{"compound": "H_i in amorphous InGaZnO4 with a low mass density of 4.75 g/cm³", "system": "avg. over sites", "method": "HSE06 (relaxed in HSE06)", "remark": "a learned potential made the glass; not checked against measurements; the RPA puts such levels lower in energy; some of its traps are shallow in r2SCAN, and may ionise in a larger cell", "trap depth E_c − E_t (+/-) [eV]": -0.25, "depth of the ε(+1/-1) transition level below the CBM, after any downhill hop at each charge [eV]": -0.25}